DFT results

formula & space group & system & method & result \\
\hline
Li$_3$SeF & Pm$\bar{3}$m & - & r²SCAN & crystal density 3.17 g/cm^3; decomposition energy ΔE$_d$ (compound minus competing phases) 62 meV atom⁻¹; E$_{coh}$ 3.69 eV/atom \\
Cd$_2$MnTe$_3$ & Imm2 & - & r2SCAN+rVV10 & largest local moment 4.36 Bohr magnetons; saturation magnetic polarisation J$_s$ 0.00 T; energy by which FM order is favored over the best competing order -28 meV per magnetic atom \\
BaLa$_2$Ta$_2$N$_6$ & I4/mmm & - & mBJ & theoretical TB-mBJ direct–fundamental bandgap difference ΔE$_g$ 0.00 eV \\
Ba2MnTe3 & Pnma & - & r2SCANh & theoretical band gap 2.22 eV \\
LaRuSi$_2$ & P2$_1$/m & - & the RPA on the bulk modulus (on r2SCAN's orbitals) & RPA bulk modulus 128.5 GPa \\
PbMgO$_3$ & R$\bar{3}$ & (0001) surface plane & r²SCAN & surface energy σ 1.08 J/m2 \\
SrCo$_2$H$_6$ & Pmma & (210) surface plane & r²SCAN & surface energy σ 0.67 J/m2 \\
ZrSnO$_4$ & Cmmm & - & r²SCAN & B$_0$ 209 GPa \\
AgHg$_2$AlTe$_4$ & I$\bar{4}$ & - & r2SCAN+rVV10 & B$_0$ 46 GPa \\
Sc$_3$Tl$_4$ & R$\bar{3}$ & - & r²SCAN & crystal density 9.59 g/cm^3; decomposition energy ΔE$_d$ (compound minus competing phases) 48 meV atom⁻¹; E$_{coh}$ 3.17 eV/atom; total density of states (TDOS) at E$_F$ 0.70 per eV per atom \\
Sc$_2$AsO$_2$ & I4/mmm & - & r²SCAN & volume per atom 15.2 A^3/atom \\
CaPd$_5$As$_2$ & I4/mmm & - & r²SCAN & crystal density 8.77 g/cm^3; decomposition energy ΔE$_d$ (compound minus competing phases) 214 meV atom⁻¹; total density of states (TDOS) at E$_F$ 0.65 per eV per atom \\
Fe$_4$GaAl$_3$ & Pmmm & - & r2SCAN+DMFT at 600 K with a fixed double counting, paramagnetic & paramagnetic DMFT band gap 0.0 eV; largest unscreened (instantaneous) local moment along one axis within DMFT 2.14 Bohr magnetons; local magnetic moment at long times in dynamical mean-field theory 1.55 Bohr magnetons \\
FeCoSi$_2$ & P2$_1$ & - & r²SCAN & crystal density 6.63 g/cm^3; decomposition energy ΔE$_d$ (compound minus competing phases) -12 meV atom⁻¹; E$_{coh}$ 5.08 eV/atom; total density of states (TDOS) at E$_F$ 0.14 per eV per atom \\
CuAl2Cr3S8 & R3m & - & r²SCAN & magnetization M 0.00 μB/atom \\
Sr3Ni3Ga4 & R3m & - & r²SCAN & crystal density 5.60 g/cm^3; decomposition energy ΔE$_d$ (compound minus competing phases) -23 meV atom⁻¹; E$_{coh}$ 3.54 eV/atom; total density of states (TDOS) at E$_F$ 0.25 per eV per atom \\
Fe5Cr(PO4)6 & R3 & - & r2SCAN+U & ΔH$_f$ -2.20 eV/atom \\
BaSr$_2$(PO$_4$)$_2$ & R$\bar{3}$m & - & HSE & theoretical band gap 7.33 eV \\
Rb$_2$Na$_4$Zn$_2$O$_5$ & P4$_2$/mnm & NSP calculation & r2SCAN+rVV10 & volume per atom 16.2 A^3/atom \\
BiTa$_2$O$_6$F & Imma & - & HSE06, on r2SCAN's cells & pressure coefficient of the HSE06 band gap 23.2 meV per GPa; HSE06 band gap volume deformation potential -3.36 eV \\
Li$_6$MgI$_8$ & Fm$\bar{3}$m & - & r²SCAN & modulus of rigidity (G) 12 GPa; modulus of elasticity 30 GPa \\
MgCdGe$_2$As$_4$ & I$\bar{4}$ & - & G0W0 from r2SCAN (with r2SCAN's spin-orbit coupling added) & theoretical direct QP gap (G₀W₀+SOC) 1.14 eV; smallest vertical gap minus band gap by single-shot GW including spin-orbit effects 0.00 eV \\
Sr4Zr3O10 & I4/mmm & - & r²SCAN & modulus of rigidity (G) 84 GPa; modulus of elasticity 211 GPa \\
MnFeSi2 & P21 & (10-2) surface & r²SCAN & vacuum work function 4.46 eV \\